1. orthorhombic Li5Hg3 [Cmmm]: r2SCAN meta-GGA (ρλ)_max (worst transport axis) 11.6 ×10⁻¹⁶ Ω m²
2. Sr2AgAu4Al3 [P-4m2]: r2SCAN meta-GGA (ρλ)_max (worst transport axis) 25.6 ×10⁻¹⁶ Ω m²
3. tetragonal La2Pt4Ge3P [P-4m2]: r2SCAN meta-GGA (ρλ)_max (worst transport axis) 29.2 ×10⁻¹⁶ Ω m²
4. tetragonal CaPd4 [I4/m]: r2SCAN meta-GGA (ρλ)_max (worst transport axis) 26.0 ×10⁻¹⁶ Ω m²
5. tetragonal Sc5NiZn4 [P4/mmm]: r2SCAN meta-GGA (ρλ)_max (worst transport axis) 13.6 ×10⁻¹⁶ Ω m²
6. monoclinic Sc5O7 [C2/m]: r2SCAN meta-GGA (ρλ)_max (worst transport axis) 114 ×10⁻¹⁶ Ω m²
7. tetragonal La2Fe3IrGe4 [P-4m2]: r2SCAN meta-GGA (ρλ)_max (worst transport axis) 56.4 ×10⁻¹⁶ Ω m²
8. triclinic La3SnC [P-1]: r2SCAN meta-GGA (ρλ)_max (worst transport axis) 51.2 ×10⁻¹⁶ Ω m²
9. monoclinic Y4SiSe2S [P2/m]: r2SCAN meta-GGA (ρλ)_max (worst transport axis) 26.1 ×10⁻¹⁶ Ω m²
10. hexagonal Ca3Bi2Sb [P6_3/mcm]: r²SCAN+rVV10 (ρλ)_max (worst transport axis) 95.3 ×10⁻¹⁶ Ω m²
11. hexagonal CaIr3Sn2 [P6/mmm]: r2SCAN meta-GGA (ρλ)_max (worst transport axis) 36.4 ×10⁻¹⁶ Ω m²
12. monoclinic Y3Mg7Pt4 [C2/m]: r2SCAN meta-GGA (ρλ)_max (worst transport axis) 26.3 ×10⁻¹⁶ Ω m²